Simulation summary

Task: estimate the r²SCAN result for Cu2ZnHfS4 (I-42m).
Answer: ΔHf -0.96 eV per atom

Q: What does r²SCAN give for Y2ZrCu3 (#164)?
A: The ΔHf is -0.14 eV per atom.

Q: What does SevenNet-l3i5 (machine-learned potential) give for AgBiF4 (P4/mmm)?
A: The ΔHf is -2.00 eV per atom.

Task: estimate the PBEsol result for Al5N2As3 (#44).
Answer: ΔHf -0.61 eV per atom

Task: estimate the r2SCAN+SOC result for NbPt2 (I4/mmm).
Answer: ΔHf -0.72 eV per atom

Q: What does PBEsol give for ScYPtGa (#38)?
A: The ΔHf is -0.92 eV per atom.

Q: What does HSE06 give for Ti3CoIr2Al6 (#65)?
A: The ΔHf is -0.67 eV per atom.

Q: What does r²SCAN give for CaCuSi3 (#107)?
A: The ΔHf is -0.27 eV per atom.

Q: What does HSE06 give for Au2GeTe3 (#44)?
A: The ΔHf is -0.07 eV per atom.

Q: What does r2SCAN+rVV10 give for FrMnBr3 (#194) (remark: not the ground state)?
A: The ΔHf is -1.80 eV per atom.

Task: estimate the r2SCAN+SOC result for Ti2Ge5C7 (#160) (remark: doubtful: it includes the strain energy of another functional's geometry).
Answer: ΔHf 0.17 eV per atom

Q: What does PBEsol give for Mg2AuRh (Fm-3m)?
A: The ΔHf is -0.51 eV per atom.

Task: estimate the PET-OMAD-S (machine-learned potential) result for Sc2In3AlN6 (#12).
Answer: ΔHf -0.77 eV per atom

Q: What does PET-MAD-S 1.6 (machine-learned potential) give for BaPbSe3 (#12)?
A: The ΔHf is -1.06 eV per atom.

Q: What does PBEsol give for antiperovskite Er3InC (remark: not the ground state)?
A: The ΔHf is -0.45 eV per atom.

Task: estimate the PBEsol result for Mg3Zn4S7 (#160).
Answer: ΔHf -1.07 eV per atom